{"formula": "Sn2SiGeO8", "sg": "#47", "xc": "SCAN", "mh* (harmonic average over directions) [m_e]": 1.714}
{"formula": "MgCd2S3", "sg": "#8", "xc": "DFT-r2SCAN", "mh* (harmonic average over directions) [m_e]": 0.523}